Q: What does HSE06@PBE give for ordered Cd$_{0.5}$Mg$_{0.5}$Se (P3m1)?
A: The calculated minimum direct band gap is 2.236 eV.

Q: What does r²SCAN0 give for ordered InP$_{0.75}$As$_{0.25}$ (Amm2)?
A: The calculated minimum direct band gap is 1.810 eV.